DFT results

Compound & Space group & System & Theory & Remark & Result & measured \\
\hline
isolated slab with 8 metal-atom layers built from bulk ferroelectric Pca21 HfO2 in the (110) orientation & - & polar axis c, at +3% biaxial strain, bare & one-shot HSE06 on r2SCAN+rVV10 orbitals and geometries & not checked against measurements; it may have no barrier to the lower form; only metastable & surface energy γ (mean of both faces, relative to the equally strained crystal) 1.52 J m-2; formation energy from unstrained monoclinic (P21/c) bulk 601.5 meV per cation & - \\
T-phase (P42/nmc) Hf0.5Zr0.5O2 (112) film with 8 layers of metal ions and vacuum on both sides & - & indexed on a 3.6 × 3.6 × 5.2 Å cell, Hf and Zr in alternate planes, with 1 NH3 taken up on each face per 37 Å² cell & one-shot HSE06 on r2SCAN+rVV10 orbitals and geometries & not checked against measurements; it may have no barrier to the lower form; only metastable & surface energy γ (mean of both faces, relative to the crystal and free NH3 at 0 K) 0.88 J m-2; E_form from bulk monoclinic P21/c and free molecular NH3 at 0 K 377.9 meV per cation & - \\
a free-standing (011) film of 12 cation layers cut from non-polar orthorhombic (Pbcn) ZrO2 & - & indexed on a 5.0 × 5.6 × 5.2 Å cell, bare & r2SCAN+rVV10 & not checked against measurements; the Pbcn crystal isn't quite a minimum; it may have no barrier to the lower form; only metastable & surface energy γ (mean of both faces) 1.93 J m-2; energy above the bulk monoclinic (P21/c) polymorph 529.0 meV per cation; E − E_min (E_min: lowest energy found for this film) 54 meV per cation & - \\
c-CeO2(111) (fluorite, Fm-3m, free-standing slab, 5 cation layers) & - & with 3 × (O replaced by 2 F) on each face per 51 Å² cell & PBEsol on r2SCAN+rVV10 geometries & not checked against measurements & surface energy γ (mean of both faces, relative to the crystal and free HF and H2O at 0 K) -0.32 J m-2; energy relative to the bulk cubic (fluorite, Fm-3m) phase and free HF and H2O at 0 K -102.2 meV per cation; reaction energy ΔE_r of the pristine film with HF, releasing H2O, per O replaced by 2 F (negative if favourable) -1.218 eV; absolute electrostatic potential energy difference between the vacuum regions on either side of the slab 0.00 eV & - \\
Co(112) surface & #225 & unreconstructed, vicinal to (111) & r2SCAN+rVV10 on rescaled PBEsol geometries & not checked against measurements & surface energy γ 2.99 J m-2 & Co (Fm-3m): mean surface energy 2.282 J/m² (high temperature, near melting point) \\